DFT results

compound, space group, case, theory, electrical resistivity at 300 K [μΩ·cm], expt.
WC-type NbN, P-6m2, -3% biaxial strain in the (10-10) plane, GGA-PBEsol, 17, "unstrained NbN (fcc, Fm-3m): resistivity 78 μΩ cm"
Zr2AlSb3, P-4m2, -, GGA-PBEsol, 28, -